formula; space group; system; theory; mean electron effective mass [m_e]
Ca4AsPO; I4mm; 1/1 SL; GGA-PBEsol; 0.27
ordered Ba0.5Sr0.5CaNCl; R3m; 1/1 SL; GGA-PBE; 0.83